[scalar-relativistic r2SCAN] single gas-phase pair of neutral Sc and Ga atoms, for the lowest-energy unrestricted determinant found: ⟨S²⟩ value at R = 0.2 Å = 2.00, ⟨S²⟩ value at R = 0.25 Å = 6.01, ⟨S²⟩ value at R = 0.3 Å = 2.34, ⟨S²⟩ value at R = 0.35 Å = 2.01, ⟨S²⟩ value at R = 0.4 Å = 2.01, ⟨S²⟩ value at R = 0.45 Å = 2.20
[scalar-relativistic r2SCAN] an isolated pair of neutral Se and Cs atoms, lowest electronic state found, spin-unrestricted: ⟨S²⟩ value at R = 0.3 Å = 0.76, ⟨S²⟩ value at R = 0.35 Å = 0.75, ⟨S²⟩ value at R = 0.4 Å = 0.75, ⟨S²⟩ value at R = 0.45 Å = 0.75, ⟨S²⟩ value at R = 0.5 Å = 3.76, ⟨S²⟩ value at R = 0.6 Å = 8.76
[scalar-relativistic r2SCAN] single gas-phase pair of neutral Mg and Sb atoms, for the lowest-energy unrestricted determinant found: ⟨S²⟩ value at R = 0.6 Å = 0.76, ⟨S²⟩ value at R = 0.7 Å = 0.76, ⟨S²⟩ value at R = 0.8 Å = 0.76, ⟨S²⟩ value at R = 0.9 Å = 0.76, ⟨S²⟩ value at R = 1 Å = 0.76, ⟨S²⟩ value at R = 1.1 Å = 0.76
[scalar-relativistic r2SCAN] single gas-phase pair of neutral In and Ba atoms, for the lowest-energy unrestricted determinant found: ⟨S²⟩ value at R = 0.35 Å = 3.75, ⟨S²⟩ value at R = 0.4 Å = 0.77, ⟨S²⟩ value at R = 0.45 Å = 0.75, ⟨S²⟩ value at R = 0.5 Å = 0.76, ⟨S²⟩ value at R = 0.6 Å = 1.81, ⟨S²⟩ value at R = 0.7 Å = 0.76
[scalar-relativistic r2SCAN] an isolated pair of neutral K and Cr atoms, lowest electronic state found, spin-unrestricted: ⟨S²⟩ value at R = 0.2 Å = 0.75, ⟨S²⟩ value at R = 0.25 Å = 0.78, ⟨S²⟩ value at R = 0.3 Å = 0.77, ⟨S²⟩ value at R = 0.35 Å = 0.83, ⟨S²⟩ value at R = 0.4 Å = 0.75, ⟨S²⟩ value at R = 0.45 Å = 0.75
[scalar-relativistic r2SCAN] single gas-phase pair of neutral Ga and Br atoms, for the lowest-energy unrestricted determinant found: ⟨S²⟩ value at R = 1.2 Å = 0.00, ⟨S²⟩ value at R = 1.3 Å = 0.00, ⟨S²⟩ value at R = 1.4 Å = 0.00, ⟨S²⟩ value at R = 1.5 Å = 0.00, ⟨S²⟩ value at R = 1.6 Å = 0.00, ⟨S²⟩ value at R = 1.8 Å = 0.00
[scalar-relativistic r2SCAN] single gas-phase pair of neutral F and Se atoms, for the lowest-energy unrestricted determinant found: ⟨S²⟩ value at R = 0.45 Å = 0.76, ⟨S²⟩ value at R = 0.5 Å = 0.76, ⟨S²⟩ value at R = 0.6 Å = 0.75, ⟨S²⟩ value at R = 0.7 Å = 0.76, ⟨S²⟩ value at R = 0.8 Å = 0.76, ⟨S²⟩ value at R = 0.9 Å = 0.76
[scalar-relativistic r2SCAN] single gas-phase pair of neutral Rb and Cd atoms, for the lowest-energy unrestricted determinant found: ⟨S²⟩ value at R = 3.5 Å = 0.76
[scalar-relativistic r2SCAN] single gas-phase pair of neutral B and Br atoms, for the lowest-energy unrestricted determinant found: ⟨S²⟩ value at R = 0.125 Å = 2.00, ⟨S²⟩ value at R = 0.15 Å = 2.01, ⟨S²⟩ value at R = 0.2 Å = 2.01, ⟨S²⟩ value at R = 0.25 Å = 2.01, ⟨S²⟩ value at R = 0.3 Å = 2.01, ⟨S²⟩ value at R = 0.35 Å = 2.00
[scalar-relativistic r2SCAN] single gas-phase pair of neutral Ag and Cs atoms, for the lowest-energy unrestricted determinant found: ⟨S²⟩ value at R = 0.8 Å = 2.06, ⟨S²⟩ value at R = 0.9 Å = 0.00, ⟨S²⟩ value at R = 1 Å = 0.00, ⟨S²⟩ value at R = 1.1 Å = 0.00, ⟨S²⟩ value at R = 1.2 Å = 0.00, ⟨S²⟩ value at R = 1.3 Å = 0.00
[scalar-relativistic r2SCAN] single gas-phase pair of neutral F and Pb atoms, for the lowest-energy unrestricted determinant found: ⟨S²⟩ value at R = 0.25 Å = 3.76, ⟨S²⟩ value at R = 0.3 Å = 3.76, ⟨S²⟩ value at R = 0.35 Å = 1.76, ⟨S²⟩ value at R = 0.4 Å = 3.76, ⟨S²⟩ value at R = 0.45 Å = 3.76, ⟨S²⟩ value at R = 0.5 Å = 3.76
[scalar-relativistic r2SCAN] single gas-phase pair of neutral Ar and Zn atoms, for the lowest-energy unrestricted determinant found: ⟨S²⟩ value at R = 3 Å = 0.00, ⟨S²⟩ value at R = 3.25 Å = 0.00, ⟨S²⟩ value at R = 3.5 Å = 0.00
[scalar-relativistic r2SCAN] single gas-phase pair of neutral Sn and Bi atoms, for the lowest-energy unrestricted determinant found: ⟨S²⟩ value at R = 0.9 Å = 1.25, ⟨S²⟩ value at R = 1 Å = 0.76, ⟨S²⟩ value at R = 1.1 Å = 0.75, ⟨S²⟩ value at R = 1.2 Å = 0.75, ⟨S²⟩ value at R = 1.3 Å = 0.75, ⟨S²⟩ value at R = 1.4 Å = 0.75
[scalar-relativistic r2SCAN] single gas-phase pair of neutral O and Ne atoms, for the lowest-energy unrestricted determinant found: ⟨S²⟩ value at R = 0.07 Å = 0.00, ⟨S²⟩ value at R = 0.1 Å = 0.00, ⟨S²⟩ value at R = 0.125 Å = 0.00, ⟨S²⟩ value at R = 0.15 Å = 0.00, ⟨S²⟩ value at R = 0.2 Å = 2.02, ⟨S²⟩ value at R = 0.25 Å = 2.02
[scalar-relativistic r2SCAN] single gas-phase pair of neutral Ne and In atoms, for the lowest-energy unrestricted determinant found: ⟨S²⟩ value at R = 0.5 Å = 0.76, ⟨S²⟩ value at R = 0.6 Å = 0.76, ⟨S²⟩ value at R = 0.7 Å = 0.76, ⟨S²⟩ value at R = 0.8 Å = 0.76, ⟨S²⟩ value at R = 0.9 Å = 3.76, ⟨S²⟩ value at R = 1 Å = 3.75
[scalar-relativistic r2SCAN] single gas-phase pair of neutral Be and As atoms, for the lowest-energy unrestricted determinant found: ⟨S²⟩ value at R = 0.8 Å = 0.76, ⟨S²⟩ value at R = 0.9 Å = 0.76, ⟨S²⟩ value at R = 1 Å = 0.76, ⟨S²⟩ value at R = 1.1 Å = 0.76, ⟨S²⟩ value at R = 1.2 Å = 0.76, ⟨S²⟩ value at R = 1.3 Å = 0.76
[scalar-relativistic r2SCAN] single gas-phase pair of neutral Ge and Xe atoms, for the lowest-energy unrestricted determinant found: ⟨S²⟩ value at R = 2.2 Å = 2.01, ⟨S²⟩ value at R = 2.4 Å = 2.01, ⟨S²⟩ value at R = 2.6 Å = 2.01, ⟨S²⟩ value at R = 2.8 Å = 2.01, ⟨S²⟩ value at R = 3 Å = 2.01
[scalar-relativistic r2SCAN] single gas-phase pair of neutral Zn and Ta atoms, for the lowest-energy unrestricted determinant found: ⟨S²⟩ value at R = 1.4 Å = 8.76, ⟨S²⟩ value at R = 1.5 Å = 8.76, ⟨S²⟩ value at R = 1.6 Å = 8.76, ⟨S²⟩ value at R = 1.8 Å = 8.76, ⟨S²⟩ value at R = 2 Å = 8.76, ⟨S²⟩ value at R = 2.2 Å = 8.76
[scalar-relativistic r2SCAN] single gas-phase pair of neutral K and Tl atoms, for the lowest-energy unrestricted determinant found: ⟨S²⟩ value at R = 0.3 Å = 0.00, ⟨S²⟩ value at R = 0.35 Å = 0.00, ⟨S²⟩ value at R = 0.4 Å = 0.00, ⟨S²⟩ value at R = 0.45 Å = 0.00, ⟨S²⟩ value at R = 0.5 Å = 6.01, ⟨S²⟩ value at R = 0.6 Å = 6.00
[scalar-relativistic r2SCAN] single gas-phase pair of neutral Sc and Sr atoms, for the lowest-energy unrestricted determinant found: ⟨S²⟩ value at R = 0.25 Å = 3.77, ⟨S²⟩ value at R = 0.3 Å = 3.77, ⟨S²⟩ value at R = 0.35 Å = 1.08, ⟨S²⟩ value at R = 0.4 Å = 0.78, ⟨S²⟩ value at R = 0.45 Å = 0.78, ⟨S²⟩ value at R = 0.5 Å = 0.77
[scalar-relativistic r2SCAN] single gas-phase pair of neutral Cr and Pd atoms, for the lowest-energy unrestricted determinant found: ⟨S²⟩ value at R = 1.2 Å = 2.01, ⟨S²⟩ value at R = 1.3 Å = 2.01, ⟨S²⟩ value at R = 1.4 Å = 6.02, ⟨S²⟩ value at R = 1.5 Å = 6.16, ⟨S²⟩ value at R = 1.6 Å = 6.16, ⟨S²⟩ value at R = 1.8 Å = 6.19
[scalar-relativistic r2SCAN] an isolated pair of neutral H and S atoms, lowest electronic state found, spin-unrestricted: ⟨S²⟩ value at R = 0.25 Å = 0.76, ⟨S²⟩ value at R = 0.3 Å = 0.76, ⟨S²⟩ value at R = 0.35 Å = 0.76, ⟨S²⟩ value at R = 0.4 Å = 0.76, ⟨S²⟩ value at R = 0.45 Å = 0.76, ⟨S²⟩ value at R = 0.5 Å = 0.76
[scalar-relativistic r2SCAN] isolated neutral F–F atom pair, for the lowest-energy unrestricted determinant found: ⟨S²⟩ value at R = 0.7 Å = 0.00, ⟨S²⟩ value at R = 0.8 Å = 0.00, ⟨S²⟩ value at R = 0.9 Å = 0.00, ⟨S²⟩ value at R = 1 Å = 0.00, ⟨S²⟩ value at R = 1.1 Å = 0.00, ⟨S²⟩ value at R = 1.2 Å = 0.00
[scalar-relativistic r2SCAN] single gas-phase pair of neutral Mg and Au atoms, for the lowest-energy unrestricted determinant found: ⟨S²⟩ value at R = 0.25 Å = 0.76, ⟨S²⟩ value at R = 0.3 Å = 3.75, ⟨S²⟩ value at R = 0.35 Å = 3.75, ⟨S²⟩ value at R = 0.4 Å = 0.76, ⟨S²⟩ value at R = 0.45 Å = 3.76, ⟨S²⟩ value at R = 0.5 Å = 3.76